Computed values

## Cu2Al3 (#164), beryllium-for-copper substitution, 1 in every 12 substituted
r²SCAN results
substitutional energy: 1.1 eV

## alpha-Al2O3 (R-3c), Fe substituting for Al, 1 in 16
HSE06 results
remark: doubtful: two programs disagree under PBEsol
substitutional energy: 4.0 eV

## skutterudite ThPt4Ge12, gold-for-platinum substitution, 1 in every 8 substituted
r²SCAN results
a-axis lattice constant: 8.644 Å
average bond length at the dopant site (6 nearest neighbors): 2.561 Å
relative variation of the volume per atom: 0.570 %

## TaBi6O12 (#148), neutral helium interstitial defect, 38-atom supercell, referenced to the pure elements
r²SCAN results
remark: doubtful: the cells may differ in a second way, such as a distortion that only some of them made, so their differences needn't come from the stated change
defect formation energy: 0.2 eV

## K3F2Br (#71), (100) surface, 4.3 Å thick layer
HSEsol results
calculated band-gap energy: 5.3 eV

## TaPt2S2Se4 (#8), nanosheet, layer number N = 1
HISS results
remark: doubtful
density of states within about 0.2 eV of the Fermi energy: 0.294 states/eV per atom

## LiBaGaP2 (#12), (110) surface, 7.6 Å thick layer
LDA results
ionisation energy: 4.2 eV

## SbSe2 (#166), nanosheet, 4L
HSE06+D3(BJ) results
remark: doubtful: the result may have an error that comes from the set-up or the analysis
work function: 5.5 eV

## NiCu4Al5 (#123), (101) surface, 11.6 Å thick layer
r2SCAN+rVV10 results
surface energy: 1.8 J/m2

## CaAl2B2O7 (R32), Sn substituting for Al, 1 in 8
r2SCAN+D3(BJ)-ATM results
net spin magnetic moment per cell: 1 μB
largest atomic spin magnetic moment: 0.223 μB

## ZrRh3Zn2 (P-3m1)
r²SCAN results
a-axis lattice constant: 4.369 Å
lattice parameter c: 10.65 Å
ρ_calc: 10.01 g/cm³
average nearest-neighbor distance ⟨dNN⟩: 2.606 Å
smallest interatomic separation: 2.562 Å

## AgAuS2 (#14), selenium-for-sulfur substitution (3-fold site), doped with 12.5% selenium
r²SCAN results
remark: doubtful: the k-points may have missed a band edge, or a crossing of bands
calculated energy gap between occupied and unoccupied states: 0.294 eV

## Na3MoO3F3 (R3), neutral Na vacancy (site 2 of 3), 30-atom cell
r²SCAN results
mean radial displacement of the defect's first coordination shell (positive outward): 0.128 Å
largest host-atom relaxation distance: 0.202 Å

## MgSc2Hf (R-3m), (10-10) surface, 5.5 Å film
r2SCAN+SOC results
density of states within about 0.2 eV of the Fermi energy: 1.398 states/eV per atom

## V4Al3 (#139), (100) surface, 6.2 Å thick layer
HSE06 results
density of states within about 0.2 eV of the Fermi energy: 0.463 states/eV per atom

## Na2ZrTeO6 (#148), (11-20) surface, 8.3 Å thick layer
SevenNet-l3i5+D3(BJ) (machine-learned potential) results
surface energy: 1.4 J/m2

## Fe4Ni3 (R3m), (11-20) surface, 3.7 Å film
r²SCAN results
calculated band-gap energy: 0.0 eV

## In2Ga2PAs3 (#42), neutral antisite arsenic on the phosphorus sublattice, 32-site supercell
RS-DDH results
calculated maximum bandgap in the neighbourhood of the Fermi energy: 0.615 eV
calculated energy gap between occupied and unoccupied states: 0.615 eV

## MgScIr2Ga2 (#164)
PBEsol results
mean atomic volume: 15 A^3/atom

## CdMg4ZnO6 (#8)
PBEsol results
mean atomic volume: 13 A^3/atom

## Pb6S5Se (#164), nitrogen-for-sulfur substitution (site 2 of 3), 1 in every 15 substituted
N12 results
remark: doubtful: it includes the strain energy of another functional's geometry
substitutional energy: 3.7 eV

## ZrVB4 (#191)
OFR2 results
density of states within about 0.4 eV of the Fermi energy: 0.340 states/eV per atom

## LuPdAl (#157), gold-for-palladium substitution (6-fold site), 1 in every 9 substituted
BLYP results
density of states within about 0.4 eV of the Fermi energy: 0.605 states/eV per atom

## TiHf2NbC4 (#160), neutral antisite hafnium on the niobium sublattice, 32-atom supercell, referenced to the pure elements
HSE06 results
remark: doubtful: it includes the strain energy of another functional's geometry
defect formation energy: -0.7 eV

## Sr2CaI6, nanosheet
r2SCAN+rVV10 results
ionisation energy: 7.2 eV

## K3NaNb4O12 (#229)
r²SCAN results
remark: doubtful: the cell and its end members may not have kept one structure
enthalpy of mixing ΔH_mix from the Pm-3m end members KNbO3 and NaNbO3: 1.133 meV/atom

## V4Ni2Pd (#65)
MACE-MPA-0 (machine-learned potential) results
E_form: -0.1 eV/atom

## NiAgAl2 (#123), neutral antisite nickel on the aluminum sublattice, 32-atom supercell, referenced to the pure elements
LDA results
remark: doubtful: it includes the strain energy of another functional's geometry
defect formation energy: 0.4 eV

## A-type yttrium oxide, silver-for-yttrium substitution, 1 in every 12 substituted
MS0 results
net spin magnetic moment per cell: 2 μB
largest atomic spin magnetic moment: 0.612 μB

## Ca2Pd6Ge3 (#189)
PBEsol results
E_form: -0.6 eV/atom

## AgZn2InTe4 (#121), cadmium-for-indium substitution, 1 in every 4 substituted
MACE-MPA-0 (machine-learned potential) results
substitutional energy: 0.1 eV

## AcCN2F (P21/m)
PBEsol results
calculated band-gap energy: 3.4 eV